Computed values

cubic Laves phase uranium dialuminide was studied in PBEsol with Hubbard-I f levels, where its calculated electronic gap Eg in the Hubbard-I treatment, where it is closed or a 4f state defines it equals 0.0 eV.